DFT results

Substitutional tantalum on the hafnium site (Ta<sub>Hf</sub>) in ordered Hf<sub>0.5</sub>Zr<sub>0.5</sub>O<sub>2</sub> in Pc, No. 7 (total magnetization (μB): 1 for q = 0, 2 for q = -1) was studied in DD-r2SCAN + one-dimensional multiphonon theory with HSE06 coupling (remark: from an extrapolated curve; such values missed their lab check badly, and real capture can be far faster), where its electron trapping cross-section at 300 K, direct multiphonon mechanism, trap charge 0 before capture equals 5.9e-15 cm².
Interstitial tantalum (Ta<sub>i</sub>) in alpha-alumina (net spin moment: 2 μB for charge -1, 1 μB for charge -2, metastable defect configuration for charge -2) was studied in HSE06 + one-dimensional multiphonon theory (remark: one charge is never the lowest (negative U); the spin is unsure; other routes probably dominate; such values missed their lab check badly, and real capture can be far faster), where its electron trapping cross-section at 300 K, direct multiphonon mechanism, trap charge -1 before capture equals 4.1e-19 cm², its electron trapping cross-section at 150 K, direct multiphonon mechanism, trap charge -1 before capture equals 1.2e-19 cm², its electron trapping cross-section at 450 K, direct multiphonon mechanism, trap charge -1 before capture equals 6.5e-19 cm², its C<sub>n</sub> (300 K, direct multiphonon capture, defect charge q = -1 before capture) equals 7.7e-12 cm³/s and its thermal activation energy of σ<sub>n</sub> near 300 K, electron capture at q = -1 equals 0.04 eV.
Substitutional molybdenum on the indium site (Mo<sub>In</sub>) in ZB indium phosphide (total magnetization (μB): 2 for q = +1, 1 for q = 0) was studied in r2SCAN + one-dimensional multiphonon theory with HSE06 coupling (remark: other routes probably dominate; such values missed their lab check badly, and real capture can be far faster), where its electron trapping cross-section at 300 K, direct multiphonon mechanism, trap charge +1 before capture equals 7.3e-20 cm².
Substitutional gold on the tin site (Au<sub>Sn</sub>) in rutile tin dioxide in P4<sub>2</sub>/mnm, No. 136 (total magnetization (μB): 1 for q = 0, 2 for q = -1) was studied in DD-r2SCAN + one-dimensional multiphonon theory with HSE06 coupling (remark: the spin is unsure; depends on where the coupling is taken; such values missed their lab check badly, and real capture can be far faster), where its electron trapping cross-section at 300 K, direct multiphonon mechanism, trap charge 0 before capture equals 8.9e-16 cm².
Substitutional nickel on the titanium site (Ni<sub>Ti</sub>) in anatase titanium dioxide in I4<sub>1</sub>/amd, No. 141 (total magnetization (μB): 2 for q = +2, 1 for q = +1) was studied in HISS + one-dimensional multiphonon theory with HSE06 coupling (remark: the same atoms are lower as another defect; the host also self-traps holes; such values missed their lab check badly, and real capture can be far faster), where its direct multiphonon-emission cross section for valence-band hole capture at 300 K, q = +1 equals 1.4e-16 cm².
Substitutional molybdenum on the titanium site (Mo<sub>Ti</sub>) in antiferrodistortive strontium titanate (total magnetization (μB): 1 for q = +1, 2 for q = 0) was studied in HSE06 + one-dimensional multiphonon theory (remark: the carrier changes its orbital on the way; depends on the cell's size; may include a distortion of the host itself; from an extrapolated curve; other routes probably dominate; such values missed their lab check badly, and real capture can be far faster), where its direct multiphonon-emission cross section for valence-band hole capture at 300 K, q = 0 equals 2.8e-22 cm², its direct multiphonon-emission cross section for valence-band hole capture at 150 K, q = 0 equals 7.5e-23 cm², its direct multiphonon-emission cross section for valence-band hole capture at 450 K, q = 0 equals 1.8e-21 cm², its hole capture coefficient C<sub>p</sub> at 300 K by direct multiphonon capture, initial charge state 0 equals 1.8e-15 cm³/s and its local Arrhenius activation energy of the cross-section for capturing a hole at charge 0, near 300 K equals 0.09 eV.
Within HISS + one-dimensional multiphonon theory with HSE06 coupling, B on C's site next to a vacancy of C in 4H-SiC in P63mc (on the quasi-cubic site of C and the quasi-cubic site of C, net spin 0 μB at charge +1 and 1 μB at charge 0) (remark: the carrier changes its orbital on the way; such values missed their lab check badly, and real capture can be far faster) is found to have a direct multiphonon-emission cross section for valence-band hole capture at 300 K, q = 0 of 5.3e-22 cm².
Bi on Si's site next to interstitial Si in diamond cubic Si in Fd-3m (net spin 1 μB at charge +2 and 0 μB at charge +1, in a metastable form at charge +2) was studied in HISS + one-dimensional multiphonon theory with HSE06 coupling (remark: one charge is never the lowest (negative U); the pair isn't bound at some charges; one vibration describes it poorly; such values missed their lab check badly, and real capture can be far faster), where its direct multiphonon-emission cross section for valence-band hole capture at 300 K, q = +1 equals 6.2e-16 cm².
Within HISS + one-dimensional multiphonon theory with HSE06 coupling, N on O's site next to interstitial H in bixbyite In2O3 in Ia-3 (net spin 1 μB at charge +1 and 0 μB at charge 0, in a metastable form at charge 0) (remark: one charge is never the lowest (negative U); the host also self-traps holes; such values missed their lab check badly, and real capture can be far faster) is found to have a direct multiphonon-emission cross section for valence-band hole capture at 300 K, q = 0 of 7e-19 cm².
Within HSE06 + one-dimensional multiphonon theory, a defect pair of substitutional iron on the gallium site and the nitrogen self-interstitial (Fe<sub>Ga</sub>–N<sub>i</sub>) in alpha-gallium nitride (net spin moment: 3 μB for charge +1, 4 μB for charge 0, metastable defect configuration for charge +1) (remark: may be a broken-symmetry spin state; such values missed their lab check badly, and real capture can be far faster) is found to have a direct multiphonon-emission cross section for valence-band hole capture at 300 K, q = 0 of 3.4e-19 cm², a direct multiphonon-emission cross section for valence-band hole capture at 150 K, q = 0 of 2e-19 cm², a direct multiphonon-emission cross section for valence-band hole capture at 450 K, q = 0 of 7.5e-19 cm², a hole capture coefficient C<sub>p</sub> at 300 K by direct multiphonon capture, initial charge state 0 of 3.4e-12 cm³/s and a local Arrhenius activation energy of the cross-section for capturing a hole at charge 0, near 300 K of 0.04 eV.
A defect pair of substitutional tantalum on the hafnium site and interstitial hydrogen (Ta<sub>Hf</sub>–H<sub>i</sub>) in monoclinic hafnium oxide in P2<sub>1</sub>/c, No. 14 (net spin moment: 1 μB for charge -1, 2 μB for charge -2, metastable defect configuration for charge -1) was studied in HISS + one-dimensional multiphonon theory with HSE06 coupling (remark: the pair isn't bound at some charges; such values missed their lab check badly, and real capture can be far faster), where its electron trapping cross-section at 300 K, direct multiphonon mechanism, trap charge -1 before capture equals 1.3e-16 cm².
Within r2SCAN + one-dimensional multiphonon theory with HSE06 coupling, a defect pair of substitutional tungsten on the indium site and a vacant zinc site (W<sub>In</sub>–Va<sub>Zn</sub>) in IGZO (InGaZnO<sub>4</sub>) in P2/m, No. 10 (ordered cation arrangement, at the In site with 6 O nearest neighbours, mean distance 2.19 Å, net magnetization 0 μB in charge state +1 and 1 μB in charge state 0) (remark: one charge would lose its carrier to a band; other routes probably dominate; such values missed their lab check badly, and real capture can be far faster) is found to have an electron trapping cross-section at 300 K, direct multiphonon mechanism, trap charge +1 before capture of 2.8e-20 cm² and a direct multiphonon-emission cross section for valence-band hole capture at 300 K, q = 0 of 2e-21 cm².